Formula & Symmetry & Case & Method & MLIP migration barrier of interstitial H along the lowest-energy path [eV] \\
\hline
spinel ZnFe$_2$O$_4$ & Fd$\bar{3}$m & ion: H, by: interstitial, directions: 1 & a learned potential (on structures that it relaxed and DFT didn't) & 0.435 \\
BaCr$_2$O$_4$ & Pmmn & ion: H, by: interstitial, directions: 1 & a learned potential (on structures that it relaxed and DFT didn't) & 0.674 \\